Simulation summary

With r²SCAN+U, we obtain for Co2FeF8 (Fmm2) a mean spins with what they induce (Fe) of 5 μB.
Calculations on Nb3BrCl7 (Cm) with r²SCAN+rVV10 yield a hole mass (along b) of 2.4 m_e, a hole mass (at 2° from the normal to the bc plane) of 2.6 m_e and a hole mass (at 2° from c) of 4.0 m_e.